Simulation summary

ZrNbCo (space group Imma)
functional: r2SCAN meta-GGA
net magnetic moment: 0.00 μB/atom

PaFe$_{4}$P$_{12}$ (space group Im$\bar{3}$)
functional: r2SCAN meta-GGA
net magnetic moment: 0.06 μB/atom

Fe2CoRh (space group P4/mmm)
functional: r2SCAN meta-GGA
net magnetic moment: 2.29 μB/atom

La$_{5}$Sn$_{2}$O$_{12}$ (space group C2/m)
functional: r2SCAN meta-GGA
net magnetic moment: 0.05 μB/atom

US2Br2 (space group C2/m)
functional: r2SCAN+rVV10
net magnetic moment: 0.00 μB/atom

CsK$_{2}$Yb(PO$_{4}$)$_{2}$ (space group P$\bar{3}$m1)
functional: r2SCAN meta-GGA
net magnetic moment: 0.07 μB/atom

Zr$_{2}$Ti$_{3}$Rh (space group R$\bar{3}$m)
functional: r2SCAN meta-GGA
net magnetic moment: 0.00 μB/atom

Ni$_{3}$Pt$_{4}$Ga$_{2}$ (space group C2/m)
functional: r2SCAN meta-GGA
net magnetic moment: 0.24 μB/atom